Computed values

Rb₂MnCl₆ [Fm3̄m, #225], magnetic configuration: parallel | GGA-PBEsol | lattice constant a: 9.783 Å | theoretical density: 3.111 g/cm³ | average nearest-neighbor distance ⟨d_NN⟩: 2.528 Å [experiment: Rb2MnCl6 (K2PtCl6 type, Fm-3m): a = 9.82 Å (X-ray powder diffraction)]
WSeS (tungsten sulfide selenide) [C2/m, #12] | PET-OMAD-S+D3(BJ) (machine-learned potential) | relative energy vs. the C2/m ordering with 65% heteroatomic pairs: 8.162 meV per atom
Cs2CuMnI5Cl [Fmm2], spins parallel | r2SCAN meta-GGA | magnetic moment: 0.40 μ_B/atom
C₈H₇SbS₂ [P2₁, #4] | rVV10 | formation energy per atom: 0.11 eV per atom
NaScAs2O7 [C2], -1% biaxial strain in the (001) plane | PET-OMAD-S (machine-learned potential) | ΔE vs. the undeformed cell: 0.936 meV per atom | avg. in-plane stress (+ = tension): -1.155 GPa
Mn₂PtPd [Pmmm, #47] | PET-OMat-S (machine-learned potential) (remark: not the ground state) | formation energy per atom: -0.30 eV per atom
ZrSnSSe₃, 2D sheet, uniaxially strained in-plane by +2%, normal to a shortest lattice vector, remaining dimensions unchanged | GGA-PBEsol | ΔE vs. the undeformed cell: 2.519 meV per atom | σ_2D (uniaxial, tensile positive): 0.991 N/m
Zr₅Ga₂C₃ [R3̄m, #166] | DFT-LDA | mean density of states in a window of roughly ±0.2 eV centred on E_F: 0.310 states/eV per atom
MgNiO₂ [P4/mmm, #123] | MACE-MPA-0 (machine-learned potential) | average volume per atom: 9.6 Å^3/atom
In₂AlGaS₄ [C2, #5], C2 ordering, 33% unlike pairs | PET-OMAD-S (machine-learned potential) | average volume per atom: 23.2 Å^3/atom
MgSc₂SiN₄ [I4̄2m, #121] | SevenNet-0 (machine-learned potential) | C44: 80.31 GPa | polycrystalline Poisson's ratio ν (Hill average): 0.333 | v_L (polycrystal): 8.518 km/s | transverse acoustic velocity v_T in polycrystalline form: 4.260 km/s | Debye temperature (elastic): 606.9 K
CsCdTlP₂ [C2/m, #12], using the CsCdInP₂ cell parameters | HSE06 hybrid DFT | calculated electronic band gap: 0.71 eV
HgZn₅Te₆ [P3m1, #156] | SevenNet-l3i5 (machine-learned potential) (remark: without LO-TO splitting) | highest optical phonon frequency at Γ: 174 cm-1
Sc₃Mn₂IrSnGe₂ [Amm2, #38], uniaxially strained by +3% along [010] | GGA-PBEsol | mean density of states in a window of roughly ±0.2 eV centred on E_F: 0.722 states/eV per atom | spin polarisation near the Fermi level: -26.83 % | largest single-site spin moment (m_max): 2.760 Bohr magnetons | ΔE vs. the undeformed cell: 4.992 meV per atom | uniaxial stress σ (positive in tension): 3.090 GPa
LaFe₄Al₈ [I4/mmm, #139], (001) plane strained biaxially by -2.25% | GGA-PBEsol | lattice constant a: 8.555 Å | lattice parameter c: 5.040 Å | theoretical density: 5.206 g/cm³ | average nearest-neighbor distance ⟨d_NN⟩: 2.561 Å | shortest bond length from La to its first coordination sphere: 2.931 Å | longest La bond length in the first coordination shell: 3.277 Å [experiment: unstrained LaFe4Al8 (ThMn12 type, I4/mmm): a = 8.82 Å (X-ray diffraction)]
Ti₄FeNi₃ [P4/mmm, #123] | EAM (force field) | average volume per atom: 14.1 Å^3/atom
CsUCuSe3 [Cmcm] | HSE06 hybrid DFT | largest single-site spin moment (m_max): 1.937 Bohr magnetons
hafnon (hafnium orthosilicate), uniaxially strained by +1% along [001], zero transverse strain | GLLB-SC (remark: doubtful: the result may have an error that comes from the set-up or the analysis) | CBM effective mass: 2.01 m₀
InAl3N3Sb [P3m1] | rev-vdW-DF2 | average volume per atom: 15.1 Å^3/atom
Ru₂Si [P6₃/mmc, #194] | r2SCAN meta-GGA | average volume per atom: 13.2 Å^3/atom
LaTi₂B₂ [I4/mmm, #139] | PET-OMat-S (machine-learned potential) | average volume per atom: 17.1 Å^3/atom
ideal β-cristobalite silicon dioxide, uniaxially strained by +3% along [111] | PBE0@PBE | calculated electronic band gap: 7.79 eV [experiment: unstrained SiO2 (amorphous, fused silica): band gap 9.0 eV (298 K)]
Y4CoCuS2 [Amm2], +3% biaxial strain in the (001) plane | r2SCAN meta-GGA | lattice constant a: 4.073 Å | lattice parameter b: 3.964 Å | lattice parameter c: 21.66 Å | theoretical density: 5.150 g/cm³ | average nearest-neighbor distance ⟨d_NN⟩: 2.678 Å | shortest bond length from Cu to its first coordination sphere: 2.490 Å
KFeO₆Cl [P312, #149], at 5 GPa | GGA-PBEsol | average volume per atom: 11.8 Å^3/atom